First-principles data

We ran r2SCAN shifted to the HSE06 gap on Cu3O2(AsO4) (Cmc21) and found that its calculated offset of the absorption onset above the band gap is 0.21 eV, its photon energy hν at the 10 per micron onset of direct absorption is 2.80 eV, its absorption coefficient at 589 nm from direct transitions is 0.00 per μm and its theoretical maximum power conversion efficiency of a 0.5 μm thick solar cell from direct absorption is 7.5 %. We ran r2SCAN+rVV10 shifted to the HSE06 gap on AgZnInSe3 (silver zinc indium selenide) (Cm, No. 8) and found that its calculated offset of the absorption onset above the band gap is 0.11 eV, its photon energy hν at the 10 per micron onset of direct absorption is 2.78 eV, its absorption coefficient at 589 nm from direct transitions is 6.4 per μm and its theoretical maximum power conversion efficiency of a 0.5 μm thick solar cell from direct absorption is 26.7 %. When RbVSe2 (rubidium vanadium selenide) (Fddd, No. 70) is calculated with r2SCAN+rVV10 shifted to the HSE06 gap, the calculated offset of the absorption onset above the band gap is 0.00 eV, the photon energy hν at the 10 per micron onset of direct absorption is 1.89 eV, the absorption coefficient at 589 nm from direct transitions is 30 per μm and the theoretical maximum power conversion efficiency of a 0.5 μm thick solar cell from direct absorption is 25.5 %. We ran r2SCAN+rVV10 shifted to the HSE06 gap on Rb3Tb2TmTe6 (rubidium terbium thulium telluride) (C2/m, No. 12) (remark: 4f levels left out) and found that its calculated offset of the absorption onset above the band gap is 0.96 eV, its photon energy hν at the 10 per micron onset of direct absorption is 2.97 eV, its absorption coefficient at 589 nm from direct transitions is 0.00 per μm and its theoretical maximum power conversion efficiency of a 0.5 μm thick solar cell from direct absorption is 3.6 %. We ran r2SCAN+rVV10 shifted to the HSE06 gap on RhTc2O8 (C2/m) and found that its calculated offset of the absorption onset above the band gap is 0.00 eV, its photon energy hν at the 10 per micron onset of direct absorption is 0.35 eV, its absorption coefficient at 589 nm from direct transitions is 34 per μm and its theoretical maximum power conversion efficiency of a 0.5 μm thick solar cell from direct absorption is 5.8 %. We ran r2SCAN+rVV10 shifted to the HSE06 gap on Br6CeI2 (C2/c, No. 15) and found that its calculated offset of the absorption onset above the band gap is 0.01 eV, its photon energy hν at the 10 per micron onset of direct absorption is 2.75 eV, its absorption coefficient at 589 nm from direct transitions is 5.9 per μm and its theoretical maximum power conversion efficiency of a 0.5 μm thick solar cell from direct absorption is 31.6 %. When Rb3NaAg2Bi2 (Pm) is calculated with r2SCAN shifted to the HSE06 gap + SOC, the calculated offset of the absorption onset above the band gap is 0.32 eV, the photon energy hν at the 10 per micron onset of direct absorption is 1.61 eV, the absorption coefficient at 589 nm from direct transitions is 30 per μm and the theoretical maximum power conversion efficiency of a 0.5 μm thick solar cell from direct absorption is 21.9 %. We ran r2SCAN+rVV10 shifted to the HSE06 gap on AtBr2Sb (C2/m, No. 12) and found that its calculated offset of the absorption onset above the band gap is 0.07 eV, its photon energy hν at the 10 per micron onset of direct absorption is 2.68 eV, its absorption coefficient at 589 nm from direct transitions is 0.00 per μm and its theoretical maximum power conversion efficiency of a 0.5 μm thick solar cell from direct absorption is 16.4 %. We ran r2SCAN shifted to the HSE06 gap on CeH8KN4 (C2/c, No. 15) and found that its calculated offset of the absorption onset above the band gap is 0.61 eV, its photon energy hν at the 10 per micron onset of direct absorption is 6.23 eV, its absorption coefficient at 589 nm from direct transitions is 0.00 per μm and its theoretical maximum power conversion efficiency of a 0.5 μm thick solar cell from direct absorption is 1.1 %. When Ca3P14 (calcium phosphide) (P2_1/c, No. 14) is calculated with r2SCAN shifted to the HSE06 gap, the calculated offset of the absorption onset above the band gap is 0.46 eV, the photon energy hν at the 10 per micron onset of direct absorption is 2.86 eV, the absorption coefficient at 589 nm from direct transitions is 0.00 per μm and the theoretical maximum power conversion efficiency of a 0.5 μm thick solar cell from direct absorption is 9.3 %. We ran r2SCAN+U shifted to the HSE06 gap on Mg14TiVO16 (Pmmm) and found that its calculated offset of the absorption onset above the band gap is 1.50 eV, its photon energy hν at the 10 per micron onset of direct absorption is 3.77 eV, its absorption coefficient at 589 nm from direct transitions is 0.0095 per μm and its theoretical maximum power conversion efficiency of a 0.5 μm thick solar cell from direct absorption is 1.2 %. We ran r2SCAN shifted to the HSE06 gap on Ag6PdF8 (silver palladium fluoride) (P-31m, No. 162) and found that its calculated offset of the absorption onset above the band gap is 0.87 eV, its photon energy hν at the 10 per micron onset of direct absorption is 3.69 eV, its absorption coefficient at 589 nm from direct transitions is 0.00 per μm and its theoretical maximum power conversion efficiency of a 0.5 μm thick solar cell from direct absorption is 6.0 %. When CuScS2 (copper scandium sulfide) (C2/m, No. 12) is calculated with r2SCAN shifted to the HSE06 gap, the calculated offset of the absorption onset above the band gap is 0.49 eV, the photon energy hν at the 10 per micron onset of direct absorption is 2.55 eV, the absorption coefficient at 589 nm from direct transitions is 0.083 per μm and the theoretical maximum power conversion efficiency of a 0.5 μm thick solar cell from direct absorption is 13.7 %. We ran r2SCAN+rVV10 shifted to the HSE06 gap on MgHfSe3 (magnesium hafnium selenide) (Cmc2_1, No. 36) and found that its calculated offset of the absorption onset above the band gap is 0.17 eV, its photon energy hν at the 10 per micron onset of direct absorption is 2.89 eV, its absorption coefficient at 589 nm from direct transitions is 0.21 per μm and its theoretical maximum power conversion efficiency of a 0.5 μm thick solar cell from direct absorption is 16.8 %. We ran r2SCAN+U shifted to the HSE06 gap on Mg30CoTiO32 (P4/mmm) and found that its calculated offset of the absorption onset above the band gap is 0.41 eV, its photon energy hν at the 10 per micron onset of direct absorption is 2.84 eV, its absorption coefficient at 589 nm from direct transitions is 0.00 per μm and its theoretical maximum power conversion efficiency of a 0.5 μm thick solar cell from direct absorption is 3.3 %. When Ba2SmInSe5 (barium samarium indium selenide) (Cmc2_1, No. 36) is calculated with r2SCAN+rVV10 shifted to the HSE06 gap (remark: 4f levels left out), the calculated offset of the absorption onset above the band gap is 0.15 eV, the photon energy hν at the 10 per micron onset of direct absorption is 3.34 eV, the absorption coefficient at 589 nm from direct transitions is 0.84 per μm and the theoretical maximum power conversion efficiency of a 0.5 μm thick solar cell from direct absorption is 19.1 %. We ran r2SCAN+rVV10 shifted to the HSE06 gap on TlCuThTe3 (thallium copper thorium telluride) (Cmcm, No. 63) and found that its calculated offset of the absorption onset above the band gap is 0.31 eV, its photon energy hν at the 10 per micron onset of direct absorption is 2.56 eV, its absorption coefficient at 589 nm from direct transitions is 2.1 per μm and its theoretical maximum power conversion efficiency of a 0.5 μm thick solar cell from direct absorption is 20.9 %. We ran r2SCAN+rVV10 shifted to the HSE06 gap on BaSr2SnSe4 (barium strontium tin selenide) (Imma, No. 74) and found that its calculated offset of the absorption onset above the band gap is 0.07 eV, its photon energy hν at the 10 per micron onset of direct absorption is 3.13 eV, its absorption coefficient at 589 nm from direct transitions is 0.00 per μm and its theoretical maximum power conversion efficiency of a 0.5 μm thick solar cell from direct absorption is 11.6 %. When BaYFe4O7 (barium yttrium iron oxide) (P2_1, No. 4) is calculated with r2SCAN+U shifted to the HSE06 gap, the calculated offset of the absorption onset above the band gap is 0.02 eV, the photon energy hν at the 10 per micron onset of direct absorption is 3.68 eV, the absorption coefficient at 589 nm from direct transitions is 0.00 per μm and the theoretical maximum power conversion efficiency of a 0.5 μm thick solar cell from direct absorption is 13.9 %. We ran r2SCAN+U shifted to the HSE06 gap on KMnHP3O10 (C2/c) and found that its calculated offset of the absorption onset above the band gap is 0.38 eV, its photon energy hν at the 10 per micron onset of direct absorption is 5.21 eV, its absorption coefficient at 589 nm from direct transitions is 0.00 per μm and its theoretical maximum power conversion efficiency of a 0.5 μm thick solar cell from direct absorption is 4.2 %. When K2GeTeS2 (C2/m) is calculated with r2SCAN+rVV10 shifted to the HSE06 gap, the calculated offset of the absorption onset above the band gap is 0.62 eV, the photon energy hν at the 10 per micron onset of direct absorption is 3.45 eV, the absorption coefficient at 589 nm from direct transitions is 0.00 per μm and the theoretical maximum power conversion efficiency of a 0.5 μm thick solar cell from direct absorption is 6.4 %. We ran r2SCAN+rVV10 shifted to the HSE06 gap on Sr2TeS (P63/mmc) and found that its calculated offset of the absorption onset above the band gap is 0.69 eV, its photon energy hν at the 10 per micron onset of direct absorption is 3.40 eV, its absorption coefficient at 589 nm from direct transitions is 0.00 per μm and its theoretical maximum power conversion efficiency of a 0.5 μm thick solar cell from direct absorption is 2.7 %. We ran r2SCAN+rVV10 shifted to the HSE06 gap on As2PSbSr6 (P2_1/c, No. 14) and found that its calculated offset of the absorption onset above the band gap is 0.15 eV, its photon energy hν at the 10 per micron onset of direct absorption is 2.13 eV, its absorption coefficient at 589 nm from direct transitions is 7.8 per μm and its theoretical maximum power conversion efficiency of a 0.5 μm thick solar cell from direct absorption is 27.4 %. When SrAl2As2 (strontium aluminum arsenide) (P6_3/mmc, No. 194) is calculated with r2SCAN shifted to the HSE06 gap, the calculated offset of the absorption onset above the band gap is 0.98 eV, the photon energy hν at the 10 per micron onset of direct absorption is 2.43 eV, the absorption coefficient at 589 nm from direct transitions is 2.6 per μm and the theoretical maximum power conversion efficiency of a 0.5 μm thick solar cell from direct absorption is 9.0 %. We ran r2SCAN+U+rVV10 shifted to the HSE06 gap on Cl6H2Mn (C2/c, No. 15) and found that its calculated offset of the absorption onset above the band gap is 0.22 eV, its photon energy hν at the 10 per micron onset of direct absorption is 2.46 eV, its absorption coefficient at 589 nm from direct transitions is 2.7 per μm and its theoretical maximum power conversion efficiency of a 0.5 μm thick solar cell from direct absorption is 20.6 %. When HSSeU (R3m, No. 160) is calculated with r2SCAN+rVV10 shifted to the HSE06 gap, the calculated offset of the absorption onset above the band gap is 0.00 eV, the photon energy hν at the 10 per micron onset of direct absorption is 1.90 eV, the absorption coefficient at 589 nm from direct transitions is 27 per μm and the theoretical maximum power conversion efficiency of a 0.5 μm thick solar cell from direct absorption is 25.0 %. We ran r2SCAN shifted to the HSE06 gap on Ca2CdIrO6 (calcium cadmium iridium oxide) (R-3, No. 148) and found that its calculated offset of the absorption onset above the band gap is 0.24 eV, its photon energy hν at the 10 per micron onset of direct absorption is 2.28 eV, its absorption coefficient at 589 nm from direct transitions is 0.63 per μm and its theoretical maximum power conversion efficiency of a 0.5 μm thick solar cell from direct absorption is 18.3 %. When Bi4CdS7 (Cm) is calculated with r2SCAN shifted to the HSE06 gap + SOC, the calculated offset of the absorption onset above the band gap is 0.10 eV, the photon energy hν at the 10 per micron onset of direct absorption is 1.80 eV, the absorption coefficient at 589 nm from direct transitions is 21 per μm and the theoretical maximum power conversion efficiency of a 0.5 μm thick solar cell from direct absorption is 26.7 %. When CaMn2HfO6 (R3) is calculated with r2SCAN+U shifted to the HSE06 gap, the calculated offset of the absorption onset above the band gap is 0.35 eV, the photon energy hν at the 10 per micron onset of direct absorption is 1.91 eV, the absorption coefficient at 589 nm from direct transitions is 25 per μm and the theoretical maximum power conversion efficiency of a 0.5 μm thick solar cell from direct absorption is 19.5 %. We ran r2SCAN shifted to the HSE06 gap on SmEr3S6 (P21/m) (remark: 4f levels left out) and found that its calculated offset of the absorption onset above the band gap is 0.66 eV, its photon energy hν at the 10 per micron onset of direct absorption is 3.78 eV, its absorption coefficient at 589 nm from direct transitions is 0.038 per μm and its theoretical maximum power conversion efficiency of a 0.5 μm thick solar cell from direct absorption is 9.7 %. When YCuTeS (P21/c) is calculated with r2SCAN shifted to the HSE06 gap, the calculated offset of the absorption onset above the band gap is 0.01 eV, the photon energy hν at the 10 per micron onset of direct absorption is 2.26 eV, the absorption coefficient at 589 nm from direct transitions is 6.4 per μm and the theoretical maximum power conversion efficiency of a 0.5 μm thick solar cell from direct absorption is 32.2 %. When C8H12Br4CuN6 (P2_1/c, No. 14) is calculated with r2SCAN+rVV10 shifted to the HSE06 gap, the calculated offset of the absorption onset above the band gap is 0.04 eV, the photon energy hν at the 10 per micron onset of direct absorption is 2.36 eV, the absorption coefficient at 589 nm from direct transitions is 0.00 per μm and the theoretical maximum power conversion efficiency of a 0.5 μm thick solar cell from direct absorption is 9.7 %.